At the r2SCAN-L level, MgBeSi₂As₄ [I-4, tetragonal] shows a ΔHf of -0.3 eV atom⁻¹.
At the optB88-vdW level, 1T-SiTe₂ (remark: doubtful) shows an electronic density of states near the Fermi level (within about 0.4 eV) of 0.429 states/eV per atom.
At the GAM level, N substituting for S (4-fold site) in Pd3S8 [R-3] (1 in 24) shows an electronic density of states near the Fermi level (within about 0.4 eV) of 0.428 states/eV per atom.
At the r2SCAN meta-GGA level, S_O (next to 1 Fe) in K₂NaFeO₃ [Cmme, orthorhombic] (1 out of 12) shows a ΔE_sub of 1.2 eV.
According to r2SCAN meta-GGA, Ru_Ir in Ir₄InSe₈ [I-4m2, tetragonal] (1 out of 8) has an electronic density of states near the Fermi level (within about 0.4 eV) of 0.401 states/eV per atom.
At the r2SCAN meta-GGA level, the (1 0 0) CsAuSe₃ surface [C2/c, monoclinic] (9.1 Å thick layer) shows an electron affinity χ of 3.4 eV.
At the r2SCAN+D3(BJ) level, the (1 0 0) LaPt₃Sb surface [I4mm, tetragonal] (6.2 Å thick layer) shows an electronic density of states near the Fermi level (within about 0.2 eV) of 0.507 states/eV per atom.
According to rVV10, AsP [P2₁/m, monoclinic] has a cell volume per atom of 24 Å³ per atom.
At the WC level, the (1 1 0) Mg₄ZrZn₅ surface [P4/mmm, tetragonal] (6.8 Å thick layer) (remark: doubtful) shows an electronic density of states near the Fermi level (within about 0.2 eV) of 0.541 states/eV per atom.
At the HSE06 hybrid DFT level, the (11-20) Ge₉C surface [R3m, rhombohedral] (7.8 Å thick layer) shows an electron affinity χ of 4.5 eV.
At the HISS level, a (100)-oriented slab of Rb₂AuCuTe₂ (thickness: approx. 8 Å, indexing: ordered cell, substitution: K for outermost Rb) (remark: doubtful) shows an absorptance of the freestanding film at 589 nm of 0.001 %.
According to r2SCAN meta-GGA, the (1 0 1) NaFeP surface [P4/nmm, tetragonal] (9.8 Å thick layer) has a work function φ of 3.8 eV.
At the DFT (PBEsol) level, the (0 0 1) Zr₂Ti₄MoN₇ surface [C2/m, monoclinic] (13.5 Å thick layer) shows a surface energy σ of 2.1 J m-2.
According to MGGAC, the (0001) Sc₄Pd₂Ag surface [R-3m, rhombohedral] (14.8 Å thick layer) has an electronic density of states near the Fermi level (within about 0.2 eV) of 0.874 states/eV per atom.
At the DFT-LDA level, the (11-20) wurtzite AlP surface (3.9 Å thick layer) (remark: doubtful: it includes the strain energy of another functional's geometry) shows a surface energy σ of 0.9 J m-2.
According to r2SCAN meta-GGA, Mo_Ta in wolframite-type ScTaO₄ (1 out of 4) has a total magnetic moment per cell of 1 Bohr magnetons.
According to DFT-LDA, SrS₃ [Aea2, orthorhombic] (remark: doubtful: it includes the strain energy of another functional's geometry) has a ΔHf of -1.2 eV atom⁻¹.
At the r2SCAN meta-GGA level, the (010) surface of Zr5TiZn6 [Cmmm] (6.9 Å film) shows a surface energy σ of 1.8 J m-2.
According to AM05, ZnWF₆ [R-3, rhombohedral] has an electronic density of states near the Fermi level (within about 0.4 eV) of 1.006 states/eV per atom.
At the vdW-DF2 level, Au substituting for Zn in PdAgZnIn [F-43m] (1 in 8) (remark: doubtful: it includes the strain energy of another functional's geometry) shows a ΔE_sub of -0.1 eV.
According to optB88-vdW, Cd3ZnTe3Se [Cm] has a conduction-band effective mass of 0.06 m₀.
At the HSE06 hybrid DFT level, Mn_Al⁰ in Al₂MnWO₈ [Cmmm, orthorhombic] (48-atom host supercell) shows a calculated energy gap between occupied and unoccupied states of 1.171 eV, a total magnetic moment per cell of 16 Bohr magnetons and a maximum atom-resolved spin moment of 3.666 Bohr magnetons.
At the r2SCAN+SOC level, BaMgAuZn [R3m, rhombohedral] shows a calculated VBM–CBM gap of 0.0 eV.
At the r2SCAN+rVV10 level, P_S (site 1 of 3) in BeLa₃AlS₇ [P6₃, hexagonal] (1 out of 28) shows a total magnetic moment per cell of 1 Bohr magnetons and a maximum atom-resolved spin moment of 0.307 Bohr magnetons.
At the SG4 level, the (0 1 0) Ti₂ZnGe₃ surface [Amm2, orthorhombic] (3.7 Å thick layer) (remark: doubtful: it includes the strain energy of another functional's geometry) shows a surface energy σ of 1.9 J m-2.
At the r2SCAN+D4 level, Ba₅Sr₂ [R-3m, rhombohedral] shows an electronic density of states near the Fermi level (within about 0.2 eV) of 1.279 states/eV per atom.
According to HSE06 hybrid DFT, the (10-10) Mg₄Rh₂Ag₃ surface [P-3m1, trigonal] (7.7 Å thick layer) (remark: doubtful: it includes the strain energy of another functional's geometry) has a surface energy σ of 1.4 J m-2.
According to HSE06 hybrid DFT, Ba₃SrIn₄P₄ [I4mm, tetragonal] has an electronic density of states near the Fermi level (within about 0.4 eV) of 0.193 states/eV per atom and an alloy formation enthalpy from the P4/nmm parent compounds SrInP and BaInP of 10.06 meV/atom.
According to PBE0, Pb_Sn in wurtzite-stannite Cu₂ZnSnS₄ (1 out of 4) (remark: doubtful) has a calculated maximum bandgap in the neighbourhood of the Fermi energy of 1.269 eV.
According to AM05, Pt_Li in Cs₂LiPO₄ [Cmc2₁, orthorhombic] (1 out of 4) has a total magnetic moment per cell of 1 Bohr magnetons and a maximum atom-resolved spin moment of 0.619 Bohr magnetons.
At the HSE06 hybrid DFT level, Cu substituting for Pd (12-fold site) in Pd5InGe [P4/mmm] (1 in 20) shows an electronic density of states near the Fermi level (within about 0.4 eV) of 0.201 states/eV per atom.
At the r2SCAN+D3(BJ)-ATM level, HfSn₂S₃Se₃ [R3, rhombohedral] shows a cell volume per atom of 25 Å³ per atom.